{"compound": "a-In₄₀O₆₀", "system": "Se_In defect, mean over sites", "method": "HSE06", "remark": "this method failed its lab check; a learned potential made the glass", "effective correlation energy U (charge +2) [eV]": -1.10, "effective correlation energy U (charge +1) [eV]": 2.74}